Relaxed structures from a DFT study of these cases:
- C on Ga's site with added H near the interface of Al2O3 on cation-terminated In0.5Ga0.5As(001)
- C on Ga's site near the interface of Al2O3 on cation-terminated In0.5Ga0.5As(001)

They can include metastable forms and reference structures, such as a clean host or a free molecule. Learned potentials proposed many of the starting structures, and made any amorphous part.

A periodic cell (Al58As48CGa27H2In28O98, charge -1), relaxed in r2SCAN:
262
Lattice="11.849 0 0 0 11.7451 0 0.4268 0.5867 31.418" pbc="T T T"
In 6.536 5.636 0.026
In 0.483 0.113 0.073
Ga 9.107 3.132 0.102
O 7.904 10.598 0.129
Ga 2.683 3.304 0.245
In 11.439 6.609 0.272
In 6.157 0.061 0.468
Ga 2.932 9.168 0.869
Ga 8.993 9.274 0.858
As 4.413 4.724 1.527
As 7.686 1.798 1.679
As 10.291 4.699 1.667
As 1.719 1.658 1.834
As 1.576 7.454 1.834
As 7.568 7.459 1.76
As 10.584 10.755 1.896
As 4.462 10.612 2.023
In 0.089 3.204 3.143
In 5.96 3.259 3.103
Ga 3.14 6.065 3.209
Ga 9.069 0.338 3.251
Ga 8.924 6.06 3.261
In 6.044 8.95 3.315
In 0.12 9.095 3.345
Ga 3.047 0.335 3.413
As 4.508 1.775 4.742
As 10.375 1.796 4.735
As 1.74 4.607 4.661
As 7.571 4.611 4.712
As 10.344 7.543 4.705
As 7.693 10.509 4.662
As 4.389 7.561 4.752
As 1.736 10.527 4.812
In 6.092 0.225 6.168
In 0.109 0.28 6.227
Ga 3.092 3.187 6.206
Ga 8.975 3.182 6.19
In 0.141 6.089 6.157
In 6.035 6.116 6.215
Ga 9.016 9.036 6.19
Ga 3.086 9.056 6.248
As 10.381 4.604 7.627
As 1.75 1.719 7.702
As 7.654 1.705 7.669
As 4.459 4.631 7.682
As 1.718 7.566 7.652
As 7.651 7.575 7.686
As 4.485 10.524 7.659
As 10.362 10.519 7.664
Ga 9.029 6.036 9.119
Ga 3.09 6.104 9.116
In 11.964 9.03 9.125
Ga 3.147 0.24 9.168
Ga 9.01 0.246 9.16
In 11.941 3.147 9.173
In 6.074 3.175 9.17
In 6.065 9.077 9.164
As 10.422 7.456 10.544
As 1.723 4.649 10.568
As 4.482 7.536 10.575
As 1.715 10.52 10.564
As 7.694 10.504 10.63
As 4.568 1.673 10.673
As 10.377 1.663 10.676
As 7.69 4.592 10.687
Ga 3.094 3.171 11.989
Ga 3.067 9.005 11.964
Ga 9.138 8.964 11.987
In 0.164 6.075 12.124
In 6.102 6.135 12.118
In 6.255 0.269 12.24
Ga 9.088 3.141 12.241
In 11.929 11.848 12.159
As 1.682 1.789 13.426
As 4.427 10.51 13.354
As 4.397 4.679 13.467
As 1.703 7.65 13.538
As 10.172 10.486 13.526
As 7.719 7.614 13.566
As 10.428 4.646 13.66
As 7.753 1.774 13.974
Ga 3.072 12.013 14.726
Ga 3.07 6.153 14.932
In 6.121 9.261 14.863
In 11.804 9.058 14.951
In 5.91 3.312 15.069
Ga 9.012 6.101 15.101
In 11.902 3.025 15.151
As 10.54 0.7 15.717
C 8.558 1.077 15.794
As 1.588 10.746 16.184
As 4.458 1.504 16.315
As 4.538 7.678 16.34
As 7.603 11.055 16.293
As 1.746 4.696 16.445
As 7.635 4.611 16.566
As 10.412 7.511 16.655
Ga 2.887 9.12 17.375
Ga 8.602 2.319 17.48
Ga 8.849 9.261 17.462
Ga 3.039 2.93 17.613
In 6.423 6.549 17.758
In 0.261 0.606 17.966
H 9.933 2.84 18.094
O 1.553 8.025 18.144
In 5.974 0.351 18.249
In 0.509 6.216 18.246
O 7.369 8.329 18.252
O 1.588 2.156 18.572
O 7.749 1.399 18.895
O 4.325 3.361 18.926
O 2.811 10.054 19.083
O 8.776 10.218 19.133
O 3.379 6.061 19.496
O 4.302 0.724 19.617
Al 1.367 9.014 19.571
O 0.733 4.669 19.744
Al 4.598 4.881 19.742
Al 7.23 9.356 19.706
O 5.704 10.263 19.677
O 6.078 5.903 19.755
O 11.52 9.377 19.832
Al 1.16 3 20.05
O 11.678 11.806 19.95
Al 10.224 10.685 20.124
Al 4.022 10.809 20.149
Al 4.382 2.289 20.549
O 11.82 7.01 20.472
Al 8.019 1.496 20.689
O 11.48 2.546 20.806
O 6.286 2.238 20.878
O 2.289 8.364 20.948
Al 3.125 6.857 20.977
O 9.592 0.538 21.104
O 2.612 2.976 21.072
O 7.239 8.246 21.138
Al 0.488 5.557 21.226
O 4.782 4.077 21.34
Al 6.224 6.76 21.329
Al 11.034 8.382 21.329
O 8.59 3.14 21.424
O 9.628 9.596 21.422
Al 11.446 0.885 21.609
O 3.209 10.659 21.815
Al 10.31 3.321 21.919
Al 6.734 3.728 21.865
O 7.362 11.959 21.897
O 2.155 5.704 21.981
O 4.58 6.979 21.974
O 4.322 1.265 22.169
O 10.986 4.944 22.21
O 6.962 5.478 22.322
O 1.268 0.966 22.377
Al 3.098 4.12 22.411
O 9.915 7.427 22.458
Al 8.517 8.594 22.468
O 0.357 9.086 22.524
Al 2.173 9.285 22.47
Al 6.01 1.138 22.574
Al 8.997 11.525 22.78
Al 2.898 12.162 22.802
O 10.884 11.486 23.027
O 11.025 2.367 23.243
O 6.563 2.743 23.328
Al 10.312 6.058 23.464
O 1.631 3.781 23.594
O 2.899 8.132 23.635
O 4.186 4.785 23.676
O 8.559 9.998 23.657
Al 1.056 2.098 23.777
Al 3.828 6.593 23.779
O 7.616 7.715 23.802
Al 11.82 10.258 23.812
O 8.854 1.197 23.934
Al 7.32 6.006 24.008
O 1.798 10.357 24.082
O 8.985 5.193 24.217
O 6.185 0.502 24.356
O 2.815 1.318 24.352
O 11.777 6.386 24.43
Al 7.35 1.815 24.576
Al 1.207 5.13 24.719
O 5.285 6.833 24.737
Al 10.331 1.698 24.88
Al 2.413 9.007 25.099
Al 8.187 8.963 25.077
O 12.111 1.475 25.221
Al 5.061 4.703 25.228
O 6.827 4.823 25.227
O 2.655 5.957 25.248
O 11.032 9.573 25.229
O 6.366 9.568 25.382
O 9.481 7.58 25.542
Al 8.556 4.162 25.699
Al 11.418 7.788 25.695
O 10.253 3.373 25.782
Al 6.098 11.257 25.828
Al 3.721 1.49 25.868
O 4.65 3.06 25.948
Al 5.408 8.182 25.891
O 7.842 2.543 26.052
O 1.258 8.33 26.216
O 3.74 8.779 26.222
O 9.767 0.514 26.259
O 1.053 4.32 26.301
O 4.596 11.826 26.524
O 8.605 9.716 26.681
Al 10.299 10.522 26.688
Al 0.767 1.06 26.823
O 4.555 5.381 26.905
Al 2.642 5.119 27.01
O 11.153 6.58 27.043
Al 9.388 6.667 27.046
O 2.42 1.503 27.113
Al 11.44 3.672 27.084
O 6.582 7.495 27.081
O 12.117 11.188 27.054
O 8.735 5.058 27.247
O 6.97 12.063 27.195
Al 8.479 1.296 27.354
Al 2.618 8.108 27.597
Al 4.881 3.677 27.721
O 11.575 2.074 27.861
O 1.936 6.463 27.978
Al 7.642 8.857 28.023
Al 5.616 6.347 28.128
O 3.127 3.821 28.198
O 10.836 9.461 28.201
Al 5.442 12.11 28.348
Al 12.124 6.213 28.438
O 4.181 7.573 28.413
O 6.066 9.728 28.439
O 4.938 2.1 28.451
O 8.803 2.678 28.523
O 6.285 4.628 28.472
O 8.874 7.477 28.458
Al 12.231 10.42 28.608
Al 3.106 1.962 28.748
Al 8.029 4.232 28.717
O 11.77 4.5 28.682
O 1.978 9.535 28.691
O 9.262 12.063 28.811
O 3.736 11.907 29.14
Al 10.599 1.402 29.225
Al 5.211 8.577 29.432
Al 10.004 8.484 29.452
O 8.452 9.518 29.507
O 6.202 7.124 29.749
O 11.449 7.189 29.673
O 11.777 11.768 29.72
Al 3.044 10.483 29.768
Al 8.101 11.175 29.788
O 6.543 12.041 29.833
O 1.739 2.131 29.907
Al 0.659 3.538 30.016
O 8.343 4.75 30.436
O 10.91 2.675 30.56
O 4.198 9.388 30.589
H 4.141 3.25 30.678
O 1.512 4.645 31.068
O 10.466 8.813 31.173
O 2.162 10.783 31.258

A periodic cell (Al58As48CGa27H2In28O98, charge +1), relaxed in r2SCAN:
262
Lattice="11.849 0 0 0 11.7451 0 0.4268 0.5867 31.418" pbc="T T T"
In 6.526 5.623 0.022
In 0.457 0.12 0.053
Ga 9.096 3.132 0.104
O 7.892 10.604 0.122
Ga 2.657 3.302 0.238
In 11.432 6.594 0.266
In 6.138 0.052 0.458
Ga 8.976 9.272 0.844
Ga 2.904 9.169 0.857
As 4.391 4.715 1.524
As 7.66 1.792 1.672
As 10.269 4.697 1.669
As 1.688 1.651 1.827
As 1.556 7.45 1.828
As 7.546 7.453 1.751
As 10.56 10.756 1.892
As 4.436 10.607 2.015
In 0.053 3.188 3.13
In 5.927 3.239 3.089
Ga 9.032 0.331 3.237
Ga 3.111 6.054 3.194
Ga 8.891 6.05 3.249
In 6.005 8.93 3.293
In 0.086 9.082 3.325
Ga 3.01 0.319 3.398
As 1.705 4.592 4.649
As 7.652 10.491 4.645
As 4.465 1.761 4.734
As 10.33 1.791 4.733
As 7.537 4.591 4.703
As 4.352 7.548 4.749
As 10.31 7.531 4.697
As 1.699 10.506 4.805
In 6.037 0.192 6.136
In 0.103 6.067 6.13
In 11.902 0.254 6.19
Ga 3.041 3.167 6.184
Ga 8.929 3.173 6.188
In 5.99 6.084 6.188
Ga 3.039 9.031 6.237
Ga 8.969 9.019 6.161
As 10.34 4.603 7.635
As 10.311 10.495 7.65
As 1.683 1.69 7.678
As 7.595 1.671 7.651
As 4.408 4.607 7.67
As 1.668 7.533 7.651
As 7.607 7.546 7.659
As 4.435 10.5 7.656
Ga 3.063 0.207 9.126
Ga 8.934 0.202 9.125
In 6.004 3.125 9.134
In 11.886 3.118 9.15
Ga 3.039 6.068 9.099
Ga 8.996 6.057 9.102
In 6.009 9.02 9.126
In 11.899 8.996 9.096
As 1.642 10.484 10.545
As 4.449 1.652 10.639
As 1.667 4.609 10.57
As 7.64 4.567 10.624
As 4.42 7.502 10.569
As 10.351 7.483 10.59
As 7.63 10.446 10.608
As 10.309 1.61 10.66
Ga 2.979 8.961 11.932
Ga 3.002 3.124 12.006
Ga 9.066 3.178 12.13
In 6.066 6.087 12.057
In 11.962 6.052 12.091
Ga 9.072 8.997 12.055
In 11.833 11.773 12.133
In 6.072 11.908 12.113
As 1.592 1.689 13.44
As 4.407 4.606 13.444
As 4.322 10.432 13.355
As 1.677 7.583 13.543
As 10.395 4.586 13.643
As 7.66 7.535 13.565
As 10.108 10.509 13.62
As 7.599 1.58 13.822
In 5.992 9.121 14.826
Ga 2.999 11.938 14.751
Ga 3.162 6.167 14.91
In 11.712 8.962 14.9
In 11.953 3.062 15.119
In 5.87 3.241 15.105
Ga 8.964 6.019 15.071
C 7.881 0.919 15.587
As 1.509 10.62 16.169
As 7.433 10.925 16.176
As 4.411 1.423 16.325
As 1.91 4.599 16.315
As 4.508 7.638 16.44
As 7.678 4.482 16.576
As 10.376 7.433 16.636
As 10.906 1.879 17.24
Ga 8.519 2.028 17.173
Ga 2.797 9.073 17.485
Ga 8.86 9.194 17.562
Ga 3.126 2.909 17.66
In 6.462 6.483 17.773
In 0.613 6.027 17.998
H 11.066 3.11 18.102
O 1.511 7.906 18.21
In 5.917 0.379 18.305
O 7.359 8.302 18.285
In 1.078 11.864 18.44
O 1.76 2.115 18.683
O 7.773 1.378 18.792
O 4.408 3.38 18.928
O 2.68 10.225 19.043
O 8.733 10.245 19.138
O 3.438 6.076 19.51
O 4.257 0.75 19.644
O 5.646 10.272 19.638
O 0.743 4.74 19.713
Al 1.046 8.56 19.747
Al 7.183 9.376 19.719
Al 4.65 4.893 19.77
O 6.134 5.905 19.772
O 11.311 9.326 19.763
Al 1.201 3.051 20.069
Al 10.202 10.756 20.146
Al 3.966 10.82 20.16
O 11.807 11.705 20.158
Al 8.051 1.518 20.634
Al 4.412 2.318 20.585
O 11.967 7.187 20.609
O 6.325 2.24 20.821
O 11.517 2.577 20.778
O 2.393 8.425 20.907
O 9.63 0.593 21.042
Al 3.199 6.891 20.992
O 2.648 3.046 21.087
O 7.227 8.291 21.15
Al 0.538 5.627 21.222
O 8.621 3.168 21.36
O 4.839 4.083 21.355
Al 6.261 6.771 21.352
Al 10.934 8.486 21.415
O 9.569 9.733 21.501
Al 11.48 0.942 21.687
Al 6.776 3.735 21.841
O 3.231 10.704 21.831
O 7.392 11.953 21.834
Al 10.336 3.365 21.882
O 2.195 5.742 21.966
O 4.63 7.005 21.995
O 10.992 5.015 22.144
O 4.362 1.294 22.177
O 7.007 5.485 22.318
O 1.313 1.024 22.404
Al 3.117 4.162 22.442
O 9.866 7.48 22.449
Al 8.452 8.653 22.512
O 0.364 9.193 22.469
Al 2.192 9.333 22.454
Al 6.055 1.127 22.564
Al 2.934 0.46 22.83
Al 9.011 11.512 22.762
O 10.884 11.537 23.061
O 11.047 2.389 23.196
O 6.606 2.737 23.288
Al 10.313 6.097 23.445
O 1.632 3.837 23.591
O 2.891 8.158 23.616
O 4.203 4.82 23.688
O 8.521 10.031 23.703
Al 1.107 2.145 23.806
Al 3.826 6.624 23.818
O 7.591 7.73 23.811
Al 11.845 10.319 23.831
O 8.866 1.217 23.887
Al 7.348 6.012 24.008
O 1.816 10.392 24.078
O 9.01 5.206 24.196
O 6.216 0.5 24.331
O 2.844 1.381 24.362
O 11.779 6.429 24.399
Al 7.372 1.823 24.563
Al 1.203 5.176 24.731
Al 10.342 1.698 24.849
O 5.277 6.849 24.774
Al 2.416 9.03 25.096
Al 8.167 8.975 25.112
O 12.121 1.492 25.207
Al 5.081 4.742 25.244
O 6.849 4.835 25.219
O 2.655 5.997 25.25
O 11.033 9.592 25.21
O 6.358 9.578 25.399
O 9.473 7.594 25.536
O 10.271 3.382 25.747
Al 8.579 4.168 25.688
Al 11.416 7.818 25.697
Al 6.1 11.273 25.82
Al 3.734 1.528 25.89
O 4.67 3.091 25.95
Al 5.402 8.2 25.927
O 7.858 2.552 26.038
O 9.764 0.523 26.227
O 1.256 8.352 26.203
O 3.735 8.808 26.22
O 1.056 4.345 26.296
O 4.597 11.848 26.509
O 8.607 9.726 26.7
Al 10.295 10.539 26.689
Al 0.764 1.078 26.822
O 4.558 5.401 26.916
Al 2.648 5.139 27.022
O 11.158 6.595 27.027
Al 9.391 6.676 27.044
O 12.109 11.205 27.043
O 2.417 1.526 27.113
Al 11.438 3.689 27.071
O 6.599 7.503 27.09
O 8.76 5.056 27.238
O 6.966 12.08 27.182
Al 8.483 1.296 27.335
Al 2.616 8.132 27.596
Al 4.887 3.694 27.728
O 11.566 2.091 27.847
O 1.937 6.485 27.975
Al 7.65 8.858 28.041
Al 5.627 6.359 28.135
O 3.13 3.838 28.202
O 10.841 9.466 28.193
Al 5.442 12.127 28.344
O 4.934 2.113 28.444
Al 12.124 6.227 28.429
O 4.19 7.597 28.394
O 8.839 2.676 28.512
O 6.303 4.635 28.463
O 8.882 7.478 28.463
O 6.078 9.735 28.452
Al 12.225 10.441 28.602
Al 8.046 4.23 28.71
O 11.766 4.515 28.671
O 1.973 9.556 28.68
Al 3.102 1.979 28.753
O 9.255 12.055 28.781
O 3.735 11.922 29.136
Al 10.562 1.437 29.203
Al 5.209 8.588 29.437
Al 10.014 8.488 29.453
O 8.463 9.519 29.518
O 11.451 7.197 29.668
O 11.754 11.793 29.705
O 6.191 7.128 29.757
Al 3.038 10.499 29.761
Al 8.097 11.178 29.776
O 6.545 12.057 29.822
O 1.73 2.148 29.905
Al 0.643 3.55 30.01
O 8.338 4.744 30.433
O 10.896 2.689 30.556
O 4.184 9.397 30.586
H 4.125 3.247 30.683
O 1.49 4.656 31.071
O 10.463 8.805 31.181
O 2.143 10.792 31.246

A periodic cell (Al58As48CGa27H2In28O98, charge +2, net moment 1 μB), relaxed in HSE06:
262
Lattice="11.849 0 0 0 11.7451 0 0.4268 0.5867 31.418" pbc="T T T"
In 6.484 5.631 0.027
In 0.471 0.108 0.065
Ga 9.064 3.129 0.083
O 7.863 10.584 0.119
Ga 2.639 3.293 0.237
In 11.395 6.595 0.263
In 6.127 0.031 0.468
Ga 2.897 9.152 0.836
Ga 8.945 9.257 0.839
As 4.385 4.693 1.539
As 7.644 1.778 1.674
As 10.255 4.682 1.664
As 1.676 1.644 1.839
As 1.534 7.442 1.82
As 7.523 7.435 1.767
As 10.546 10.736 1.889
As 4.429 10.582 2.021
In 5.923 3.219 3.095
In 11.884 3.18 3.132
Ga 9.017 0.315 3.237
Ga 3.092 6.044 3.192
Ga 8.881 6.027 3.253
In 5.99 8.913 3.307
In 0.072 9.067 3.323
Ga 3.004 0.299 3.4
As 4.463 1.741 4.743
As 10.323 1.773 4.739
As 1.687 4.579 4.658
As 7.525 4.569 4.717
As 10.305 7.511 4.701
As 7.631 10.474 4.664
As 4.34 7.531 4.763
As 1.682 10.488 4.809
In 0.09 6.052 6.138
In 6.018 0.172 6.156
In 11.893 0.238 6.186
Ga 3.035 3.148 6.185
Ga 8.919 3.146 6.199
In 5.98 6.067 6.189
Ga 3.022 9.014 6.246
Ga 8.958 8.991 6.162
As 10.335 4.583 7.65
As 7.595 1.63 7.677
As 1.67 1.669 7.684
As 4.407 4.589 7.678
As 1.651 7.517 7.674
As 7.593 7.524 7.675
As 4.401 10.489 7.69
As 10.32 10.462 7.651
In 6.002 3.104 9.126
In 11.891 3.099 9.145
Ga 3.032 6.046 9.105
Ga 8.976 6.023 9.114
In 5.99 9.002 9.122
In 11.895 8.984 9.117
Ga 8.949 11.889 9.131
Ga 3.019 0.197 9.165
As 4.438 1.646 10.644
As 7.646 4.515 10.634
As 1.659 4.586 10.583
As 4.41 7.493 10.581
As 10.359 7.455 10.606
As 7.603 10.419 10.632
As 1.588 10.465 10.646
As 10.307 1.597 10.658
Ga 3.005 3.117 12.021
In 6.036 6.019 12.014
Ga 8.918 8.838 12.023
Ga 3.003 8.953 11.983
In 11.963 6.018 12.106
In 6.079 11.945 12.104
Ga 9.031 3.084 12.164
In 11.849 11.912 12.2
As 4.414 10.412 13.39
As 4.386 4.62 13.461
As 1.673 1.678 13.554
As 10.431 4.515 13.629
As 7.656 7.371 13.58
As 1.675 7.563 13.56
As 10.131 10.253 13.643
As 7.555 1.687 13.782
In 6.121 9.08 14.805
Ga 3.073 11.851 14.818
Ga 3.208 6.195 14.917
In 5.92 3.301 15.057
Ga 9.035 5.907 15.097
In 11.777 8.798 15.071
In 11.993 3.08 15.165
As 8.399 10.687 15.409
C 8.102 0.847 15.454
As 1.513 10.591 16.203
As 4.581 1.376 16.33
As 2.026 4.549 16.313
As 4.577 7.672 16.446
As 7.703 4.443 16.613
As 10.419 7.273 16.731
Ga 8.553 1.919 17.124
As 10.949 1.887 17.264
Ga 2.842 9.067 17.524
Ga 8.971 9.17 17.504
Ga 3.207 2.842 17.676
In 6.526 6.498 17.772
In 0.762 5.957 18.004
H 11.045 3.111 18.145
O 1.54 7.888 18.221
O 7.387 8.369 18.195
In 5.859 0.635 18.518
In 1.106 11.867 18.454
O 1.795 2.114 18.689
O 7.807 1.331 18.777
O 4.448 3.362 18.952
O 2.782 10.255 19.01
O 8.78 10.275 19.037
O 3.422 6.041 19.524
O 5.722 10.41 19.6
O 4.167 0.799 19.723
O 0.753 4.727 19.731
O 6.127 5.931 19.747
Al 7.226 9.424 19.652
Al 4.667 4.89 19.778
Al 1.009 8.49 19.754
O 11.318 9.314 19.755
Al 1.223 3.043 20.08
Al 10.217 10.753 20.121
O 11.82 11.696 20.145
Al 3.991 10.838 20.176
O 11.941 7.166 20.618
Al 8.081 1.507 20.651
Al 4.392 2.35 20.669
O 6.331 2.206 20.778
O 11.537 2.569 20.781
O 2.383 8.42 20.881
O 9.645 0.583 21.022
Al 3.193 6.883 20.994
O 2.661 3.07 21.117
O 7.217 8.315 21.083
Al 0.523 5.614 21.236
O 8.632 3.155 21.342
Al 6.266 6.785 21.334
O 4.882 4.076 21.357
Al 10.919 8.484 21.411
O 9.545 9.717 21.442
Al 11.495 0.931 21.683
Al 6.785 3.725 21.821
O 3.251 10.694 21.832
O 7.414 11.955 21.838
Al 10.345 3.352 21.883
O 2.179 5.75 21.974
O 4.634 7.009 21.974
O 4.379 1.284 22.222
O 10.979 5.007 22.15
O 7.019 5.485 22.282
O 1.327 1.025 22.402
O 9.85 7.481 22.435
Al 2.187 9.33 22.431
Al 3.077 4.186 22.481
Al 8.434 8.653 22.476
O 0.36 9.181 22.456
Al 6.072 1.1 22.587
Al 9.028 11.508 22.758
Al 2.935 0.442 22.856
O 10.894 11.512 23.021
O 11.052 2.376 23.192
O 6.637 2.714 23.256
Al 10.299 6.107 23.446
O 1.614 3.842 23.604
O 2.884 8.16 23.593
O 4.196 4.838 23.681
O 8.53 10.017 23.668
Al 1.103 2.14 23.808
Al 3.814 6.636 23.825
O 7.568 7.731 23.769
Al 11.848 10.308 23.814
O 8.895 1.205 23.884
Al 7.351 6.008 23.978
O 1.82 10.394 24.046
O 9.002 5.209 24.187
O 6.25 0.495 24.34
O 2.832 1.381 24.375
O 11.766 6.437 24.393
Al 7.402 1.819 24.548
Al 1.185 5.188 24.741
O 5.259 6.862 24.78
Al 10.337 1.722 24.875
Al 2.413 9.032 25.072
Al 8.164 8.978 25.087
O 12.113 1.506 25.211
Al 5.069 4.774 25.247
O 6.836 4.843 25.189
O 2.643 6.003 25.239
O 11.035 9.603 25.199
O 6.362 9.589 25.394
O 9.462 7.599 25.507
Al 8.57 4.185 25.69
Al 11.41 7.831 25.687
O 10.27 3.406 25.752
Al 6.115 11.284 25.842
Al 3.731 1.551 25.901
O 4.65 3.121 25.948
Al 5.397 8.216 25.93
O 7.87 2.563 26.01
O 9.762 0.545 26.245
O 1.253 8.364 26.179
O 3.728 8.829 26.195
O 1.044 4.367 26.304
O 4.613 11.881 26.508
O 8.612 9.737 26.669
Al 10.295 10.553 26.679
Al 0.761 1.095 26.823
O 4.541 5.423 26.913
Al 2.637 5.157 27.024
O 11.144 6.622 27.021
Al 9.377 6.702 27.029
O 12.103 11.224 27.035
O 2.411 1.539 27.117
Al 11.431 3.705 27.083
O 6.596 7.518 27.084
O 8.734 5.09 27.227
O 6.973 12.102 27.2
Al 8.482 1.332 27.352
Al 2.614 8.152 27.576
Al 4.866 3.721 27.724
O 11.565 2.106 27.852
O 1.928 6.512 27.963
Al 7.653 8.884 28.021
Al 5.616 6.382 28.128
O 3.115 3.859 28.201
O 10.843 9.486 28.182
Al 5.441 12.167 28.35
O 4.919 2.143 28.442
Al 12.116 6.249 28.42
O 8.877 7.505 28.448
O 4.189 7.625 28.366
O 6.085 9.745 28.44
O 8.776 2.722 28.491
O 6.276 4.666 28.456
Al 12.233 10.448 28.585
Al 8.013 4.267 28.705
O 11.761 4.537 28.673
O 1.981 9.579 28.657
Al 3.092 2 28.756
O 9.253 12.108 28.812
O 3.737 11.944 29.131
Al 10.609 1.415 29.219
Al 10.009 8.508 29.438
Al 5.209 8.604 29.418
O 8.473 9.555 29.484
O 11.456 7.221 29.662
Al 3.044 10.516 29.745
O 11.778 11.788 29.706
O 6.165 7.136 29.761
Al 8.086 11.203 29.771
O 6.533 12.076 29.832
O 1.717 2.156 29.905
Al 0.63 3.558 30.011
O 8.3 4.759 30.439
O 10.878 2.697 30.543
O 4.181 9.406 30.566
H 4.113 3.238 30.682
O 1.476 4.647 31.082
O 10.423 8.785 31.178
O 2.152 10.794 31.233
